crystal	space group	system	theory	remark	result
HfCo3B2	P6/mmm	-	GGA-PBEsol	-	density of states within about 0.2 eV of the Fermi energy 0.477 states/eV per atom
SnBi2HfO6	R3	-	WC	-	computed band-gap energy 1.54 eV
Ca3MgZn2N2As2	Pm	at the lattice parameters of Ca3CdZn2N2As2	HSE	-	computed lowest direct bandgap 1.213 eV; median of the energy distribution of optical transitions 4.761 eV
C4H8N3O4P	P1	at 1.5 GPa	rVV10	doubtful	me* 2.64 m₀
beta-Ta2N	-	+1.2% uniaxial deformation along [1-100]	HSE12	-	volume 13.2 Å³/atom
CrVZrN3	P3m1	-	GGA-PBEsol	without LO-TO splitting	highest optical phonon frequency at Γ 600 1/cm
In5B3As5Sb3	R3m	-	r²SCAN	-	formation energy per atom 0.26 eV per atom
Cd4Sb2S	I4/mmm	-	N12	-	density of states within about 0.2 eV of the Fermi energy 0.407 states/eV per atom
PuIr2Si2	P4/nmm	-	optB86b-vdW	not the ground state	magnetic moment per atom 0.99 μB/atom
AlBiSiS	P3m1	-	RPA@r²SCAN	-	formation energy per atom -0.39 eV per atom
SrInVF6	P312	-	HSE	-	magnetic moment per atom 0.22 μB/atom
HfZrTiSnS8	P2/m	-	LDA	doubtful: it includes the strain energy of another functional's geometry	formation energy per atom -1.29 eV per atom
PtGe4	P3121	-	r²SCAN	-	volume 18.0 Å³/atom
YScRh2Te2	P-4m2	-	RPA@r²SCAN	-	formation energy per atom -1.16 eV per atom
In4Te2SeS	R3m	+2.25% (0001) biaxial strain	vdW-DF3-opt1	-	energy difference ΔE with respect to the unstrained lattice 5.482 meV per atom; half-trace of the in-plane stress tensor (compression negative) 1.257 GPa
Ba2CuO3	Immm	-	r²SCAN	-	volume 17.0 Å³/atom
Zr4AuCu	I422	-	SevenNet-l3i5 (machine-learned potential)	-	volume 20.6 Å³/atom
LaGa	Pm-3m	-	AM05	-	density of states within about 0.2 eV of the Fermi energy 0.655 states/eV per atom; ⟨vF⟩ 3.484 10⁵ m/s
Ti3Ni13	P-6m2	-	SOGGA	-	density of states within about 0.4 eV of the Fermi energy 1.084 states/eV per atom; spin polarization around the Fermi energy -21.77 %; highest spin moment of any atom 0.609 μB
In2Al6AsPSb6	Cm	-3% biaxial strain in the (001) plane	PET-OMat-S (machine-learned potential)	-	energy difference ΔE with respect to the unstrained lattice 18.44 meV per atom; half-trace of the in-plane stress tensor (compression negative) -3.408 GPa
Ge2TeSe6	P-31m	-	BEEF-vdW	-	volume 27.9 Å³/atom
Sb2AsTe	C2/m	-	GGA-PBEsol	-	volume 27.1 Å³/atom
CaNbVO6	Cm	+1.5% shear strain between [010] and [100]	GGA-PBEsol	-	median of the energy distribution of optical transitions 6.109 eV; energy difference ΔE with respect to the unstrained lattice 0.448 meV per atom; shear stress τ 0.748 GPa
MgHfO3	R-3	-	r²SCAN	-	formation energy per atom -3.52 eV per atom